First-principles data

| compound | symmetry | case | method | remark | result | experimental value |
|---|---|---|---|---|---|---|
| vanadium platinum silicide VPtSi | F-43m, cubic | (110) face, 10.2 Å thin film | PBEsol | doubtful | work function φ 4.70 eV | - |
| rubidium bromide RbBr | Pm-3m, cubic | - | PBE+D3(BJ) | doubtful: it includes the strain energy of another functional's geometry | E_f -1.97 eV per atom | RbBr (Fm-3m): formation enthalpy = -394.59 kJ/mol (298 K) |
| AsO6PbSb | P312, trigonal | (11-20) face, 5.2 Å thin film | MACE-MPA-0 (machine-learned potential) | - | γ_surf 0.59 J/m2 | - |
| Mg3ScAg4 | Im-3m | - | PET-MAD-S 1.6 (machine-learned potential) | - | E_f -0.20 eV per atom | - |
| O4SiSn | C222_1, orthorhombic | - | PBE | - | hole effective mass mh* harmonically averaged over directions 4.043 m0; Hill-averaged shear modulus GH 17.36 GPa; isotropic Young's modulus in the Voigt–Reuss–Hill (VRH) scheme 36.02 GPa | - |
| orthorhombic Bi2Se3 | Pnma | (001) surface, 11.4 Å film | vdW-DF2 | - | theoretical minimum vertical band gap 1.404 eV | bulk Bi2Se3 (tetradymite, R-3m): band gap = 0.27 eV (298 K) |
| HfS2Se2Zr | Cm, monoclinic | two-dimensional (2D) nanosheet, 1-layer | MACE-MPA-0+D3(BJ) (machine-learned potential) | - | energy of cleavage 0.44 J/m2 | - |
| V2O5 | Pmmn | (010) surface, 11.6 Å film | LDA | - | γ_surf 0.87 J/m2 | - |
| lithium carbide LiC | Immm, orthorhombic | (100) face, 10.9 Å thin film | LDA | doubtful: it includes the strain energy of another functional's geometry | γ_surf 0.61 J/m2 | - |
| Al3As2P | Cc, monoclinic | (010) face, 17.9 Å thin film | HSE06@PBE | - | theoretical minimum vertical band gap 2.075 eV | - |
| tetragonal S2Si | - | (110) face, 13.3 Å thin film | MACE-MPA-0 (machine-learned potential) | - | γ_surf 0.45 J/m2 | - |
| Mg2SnPCl3 | P4/mmm | S substituting for P, 1 in 4 | LDA | - | lattice parameter along the a axis 5.348 Å; lattice parameter c 5.449 Å; average distance from the dopant site to its 6 nearest neighbors 2.740 Å; relative change in volume per atom 1.357 % | - |
| iron oxide Fe2O3 | R-3c, rhombohedral | nickel on the iron site (Ni(Fe)), 25% Ni doping | LDA | doubtful | mean density of states in a window of roughly ±0.4 eV centred on EF 0.773 states/eV per atom; spin polarization near EF -55.65 %; net μ_spin per cell 2 μB; maximum spin magnetic moment on a single atom 0.914 μB | - |
| BiSbSeTe2 | Pm, monoclinic | two-dimensional (2D) nanosheet, 2-layer | LDA | doubtful | electron affinity (EA) 5.27 eV | - |
| HfW2NbO8 | P2/m | neutral O vacancy (next to 2 Nb and 1 W), 24-atom cell, from the pure elements | WC | doubtful: it includes the strain energy of another functional's geometry | E_f 5.92 eV | - |
| FeNiHfTiO6 | R3 | - | PBEsol | - | maximum spin magnetic moment on a single atom 3.629 μB; FeNiTi2O6–FeNiHf2O6 mixing energy (R3 endmembers as reference) 1.195 meV atom⁻¹ | - |
| sodium zinc tantalum oxide Na2ZnTaO4 | P-6m2, hexagonal | nitrogen on the oxygen site (N(O)) (next to 3 Ta), 25% N doping | r2SCAN | doubtful: the average over energy may be far from the value at the Fermi level itself, and can even change the other way | mean density of states in a window of roughly ±0.4 eV centred on EF 0.039 states/eV per atom | - |
| chromium titanium zirconium nitride CrTiZrN3 | Imm2, orthorhombic | - | PBE | - | magnetic moment per atom 0.36 Bohr magnetons per atom | - |
| Sc2In4AlGaN8 | Amm2 | - | PBE | doubtful: the cells may differ in a second way, such as a distortion that only some of them made, so their differences needn't come from the stated change | E_f -0.35 eV per atom | - |
| 3R-S2Ta | R3m, rhombohedral | two-dimensional (2D) nanosheet, 3-layer | r2SCAN | - | mean density of states in a window of roughly ±0.2 eV centred on EF 0.714 states/eV per atom | - |
| θ-Al2Cu | - | (101) face, 7.6 Å thin film | PBE | - | γ_surf 1.10 J/m2 | - |
| 2H-AlN | - | (10-10) face, 8.1 Å thin film | HSE06 | - | IP 6.44 eV | AlN (P63mc): ionisation energy = 9.5 eV (air-exposed epitaxial film, unchanged after sputter and anneal, synchrotron ARUPS) |
| GeSSe3Sn | - | two-dimensional (2D) nanosheet | PBEsol+D3 | doubtful: it includes the strain energy of another functional's geometry | ΔE_mix vs. isostructural 2D Sn2SSe3 and 2D Ge2SSe3 13.18 meV atom⁻¹ | - |
| Sb4Se3Te3 | C2/m, monoclinic | (010) face, 4.1 Å thin film | PBE | - | IP 5.00 eV | - |